Computed values

Task: estimate the WC result for cadmium-site antimony (Sb_Cd) (site 1 of 3) in monoclinic Mg2Cd3Te5 [Cm, monoclinic] (site fraction 1/9).
Answer: calculated energy gap between occupied and unoccupied states 0.405 eV

Task: estimate the PET-MAD-S 1.6 (machine-learned potential) result for orthorhombic Na3Ba2SrAsSb2 [Amm2, orthorhombic].
Answer: compression modulus 29 GPa

Task: estimate the DFT (r2SCAN) result for the tetragonal AuCu3Al2(001) surface [I41/amd, tetragonal] (film 11.5 angstroms in thickness).
Answer: average nearest-neighbour interatomic distance 2.620 angstrom, geometric slab thickness excluding atomic radii 9.629 angstrom and minimum distance between any two atoms 2.521 angstrom

Q: What does hybrid DFT (HSE06) give for a neutral vacant nitrogen site (Va_N) (next to 1 In and 5 Sc) in monoclinic YSc4In3N8 [C2/m, monoclinic] (32 atoms per supercell)?
A: The calculated largest energy gap near the Fermi level is 1.435 eV and the calculated energy gap between occupied and unoccupied states is 0.000 eV.

Q: What does SevenNet-l3i5 (machine-learned potential) give for tetragonal Sc2NbZn [P4/mmm, tetragonal] (remark: without LO-TO splitting)?
A: The ω_max(Γ) is 235 1/cm.

Q: What does hybrid DFT (HSE06) give for a neutral vacant aluminum site (Va_Al) in orthorhombic Sc2AlSi2 [Immm, orthorhombic] (40 atoms per supercell)?
A: The mean density of states in a window of roughly ±0.4 eV centred on E_F is 0.391 states/eV per atom.

Task: estimate the PET-OMat-S (machine-learned potential) result for triclinic RhCo2NiAg2 [P1, triclinic].
Answer: formation energy per atom 0.22 eV per atom

Task: estimate the PET-OMat-S (machine-learned potential) result for trigonal SrLaPt2As2 [P-3m1, trigonal].
Answer: polycrystalline shear modulus in the Voigt-Reuss-Hill approximation 31.62 GPa, isotropic Young's modulus in the Voigt–Reuss–Hill (VRH) scheme 84.11 GPa, elastic stiffness constant C11 159.9 GPa, elastic stiffness constant C12 102.8 GPa, elastic stiffness constant C13 37.79 GPa and elastic stiffness constant C33 108.2 GPa

Q: What does hybrid DFT (HSE06) give for zirconium-site tantalum (Ta_Zr) (site 2 of 2) in orthorhombic ScHfZr2 [Pnma, orthorhombic] (site fraction 1/16)?
A: The mean density of states in a window of roughly ±0.4 eV centred on E_F is 0.625 states/eV per atom.

Q: What does hybrid DFT (HSE06) give for oxygen-site chlorine (Cl_O) (site 2 of 5) in orthorhombic LuScHfO5 [Cmc21, orthorhombic] (site fraction 1/20) (remark: doubtful: two programs disagree under PBEsol)?
A: The substitutional energy is 4.93 eV.

Task: estimate the DFT-PBEsol result for monoclinic Rh2Co3Ni [C2/m, monoclinic].
Answer: cell length a 8.378 angstrom, b 2.573 angstrom, c 7.121 angstrom, mass per unit volume 10.49 g/cm3, average nearest-neighbour interatomic distance 2.487 angstrom and average bond length from Ni to its 12 closest atoms 2.576 angstrom

Task: estimate the DFT-PBEsol result for the orthorhombic CaYPt2(010) surface [Amm2, orthorhombic] (film 9.6 angstroms in thickness).
Answer: WF 3.48 eV

Q: What does DFT-PBEsol give for ZnHfO3 [R-3]?
A: The volume per atom is 11.4 Å³/atom.

Q: What does SG4 give for monoclinic RuPtRh4Co2Al8 [P2/m, monoclinic] (remark: doubtful: a label or description may not fit the structure that was computed)?
A: The ΔH_mix relative to RuRh2CoAl4 (R-3m) and PtRh2CoAl4 (R-3m) is -7.341 meV per atom.

Task: estimate the DFT-PBEsol result for hexagonal Ti6CuGa2 [P-62m, hexagonal].
Answer: mean density of states in a window of roughly ±0.2 eV centred on E_F 1.103 states/eV per atom, polycrystalline shear modulus in the Voigt-Reuss-Hill approximation 64.44 GPa, isotropic Young's modulus in the Voigt–Reuss–Hill (VRH) scheme 166.5 GPa, elastic stiffness constant C11 221.1 GPa, elastic stiffness constant C12 96.25 GPa and elastic stiffness constant C13 94.06 GPa

Task: estimate the DFT (r2SCAN) result for the orthorhombic YMn4Si2(100) surface [Cmmm, orthorhombic] (film 9.6 angstroms in thickness).
Answer: surface energy per unit area 2.65 J/m2

Q: What does DFT (r2SCAN) give for Bi substituting for Sc (site 2 of 2) in Sc6SiSe3S2 [C2/m] (1 in 18)?
A: The substitutional energy is 4.52 eV.

Q: What does DFT-PBEsol give for the orthorhombic Mn6Ga5Al(010) surface [Cmmm, orthorhombic] (film 11.4 angstroms in thickness)?
A: The magnetic moment per atom is 1.26 Bohr magnetons per atom.

Task: estimate the TASK result for trigonal Au2ZnGa2 [P-3m1, trigonal].
Answer: mean density of states in a window of roughly ±0.2 eV centred on E_F 0.254 states/eV per atom

Q: What does hybrid DFT (HSE06) give for the monoclinic BiAs3Se6(010) surface [P21/m, monoclinic] (film 7.7 angstroms in thickness) (remark: doubtful: it includes the strain energy of another functional's geometry)?
A: The surface energy per unit area is 0.12 J/m2.

Q: What does DFT (r2SCAN) give for monoclinic InAl2PAs2 [C2/m, monoclinic]?
A: The mean density of states in a window of roughly ±0.4 eV centred on E_F is 0.348 states/eV per atom.

Q: What does hybrid DFT (HSE06) give for the B2 LuCd(110) surface (film 12.8 angstroms in thickness)?
A: The mean density of states in a window of roughly ±0.2 eV centred on E_F is 0.594 states/eV per atom.

Task: estimate the DFT-PBEsol result for Pb2VO4 [I4/mmm].
Answer: calculated bandgap 0.00 eV

Q: What does DFT (r2SCAN) give for trigonal Nb4WC2N3 [P3m1, trigonal]?
A: The formation energy per atom is -0.75 eV per atom.

Q: What does r2SCAN+SOC give for a neutral vacant niobium site (Va_Nb) (site 1 of 4) in orthorhombic TaNb7P8 [Cmm2, orthorhombic] (32 atoms per supercell)?
A: The mean density of states in a window of roughly ±0.4 eV centred on E_F is 0.385 states/eV per atom.

Q: What does MACE-MPA-0 (machine-learned potential) give for cubic Cu2P [Fm-3m, cubic]?
A: The volume per atom is 14.0 Å³/atom.

Task: estimate the PET-OMAD-S (machine-learned potential) result for monoclinic NbW2Pt2Si6 [Cm, monoclinic].
Answer: polycrystalline shear modulus in the Voigt-Reuss-Hill approximation 75.52 GPa, isotropic Young's modulus in the Voigt–Reuss–Hill (VRH) scheme 200.9 GPa, highest Γ-point phonon frequency of the simulation cell 395.9 1/cm, ν_VRH 0.330, longitudinal wave speed c_L in a polycrystal 5.263 km s⁻¹ and S-wave velocity of the polycrystalline material 2.651 km s⁻¹

Q: What does vdW-DF3-opt2 give for SnAgAuInBi [P3m1]?
A: The mean density of states in a window of roughly ±0.4 eV centred on E_F is 0.410 states/eV per atom.

Task: estimate the hybrid DFT (HSE06) result for titanium-site zirconium (Zr_Ti) in hexagonal Ti2Nb2GaC3 [P63/mmc, hexagonal] (8.33% Zr doping).
Answer: mean density of states in a window of roughly ±0.4 eV centred on E_F 0.362 states/eV per atom

Q: What does DFT (LDA) give for a 2D form of orthorhombic InGaS2Se [Cmc21, orthorhombic] (1-layer-thick film)?
A: The calculated bandgap is 1.88 eV.

Q: What does DFT (r2SCAN) give for a neutral Ni-on-Ag antisite in Co4Ni3Ag [P2/m] (32-atom cell, from the pure elements)?
A: The ΔE_f is -1.23 eV.

Task: estimate the HSE06+D3(BJ) result for tellurium-site arsenic (As_Te) in hexagonal Nb2Se3Te [P-6m2, hexagonal] (site fraction 1/6).
Answer: mean density of states in a window of roughly ±0.4 eV centred on E_F 0.636 states/eV per atom